DFT results

CdS4TeZn4 (space group No. 160), (0001) plane strained biaxially by +2% by DFT (PBE) => a 4.099 Å, c 48.96 Å, volumetric mass density 4.402 g cm⁻³, average nearest-neighbour interatomic distance 2.419 Å, minimum first-shell coordination distance d_min of Zn 2.349 Å, longest Zn–X distance (X = first-shell neighbor) 2.662 Å
Sr2LaNbO6 (space group Pmm2), +3% biaxial strain in the (001) plane by DFT (PBEsol) => strain energy 9.074 meV per atom, average in-plane normal stress (+ tensile, − compressive) 2.687 GPa
GeO4Si (space group No. 109), uniaxially strained by +2.25% along [001] by WC => computed minimum direct energy gap 2.576 eV
Ti2MnSn (space group Fm-3m) by DFT (PBE) (remark: doubtful) => formation energy per atom -0.1 eV per atom
Au2GeP2 (space group Cmcm), on the lattice of Au2PbP2 by MACE-MPA-0 (machine-learned potential) => frequency of the lowest Γ-point optical mode (negative values denote imaginary frequencies) -59.43 cm^-1
Al5As2InN4 (space group No. 8), uniaxially strained by -2.4% along [001] by DFT (PBEsol) => a 12.92 Å, unit-cell edge length b 3.464 Å, c 8.011 Å, volumetric mass density 4.336 g cm⁻³, average nearest-neighbour interatomic distance 2.023 Å, minimum first-shell coordination distance d_min of In 2.131 Å
alpha-manganese sulfide (space group No. 225) by DFT (PBE) (remark: not the ground state) => DOS within ~0.2 eV of EF 0.526 states/eV per atom, ⟨vF⟩ 5.456 10⁵ m/s, spin polarization near the Fermi level -5.47 %, maximum spin magnetic moment on a single atom 4.078 Bohr magnetons [expt.: ordered moment 5 μB (α, for Mn, 4.2 K)]
Hf2O6PbSr (space group No. 99) by SevenNet-0 (machine-learned potential) => frequency of the lowest Γ-point optical mode (negative values denote imaginary frequencies) -69.88 cm^-1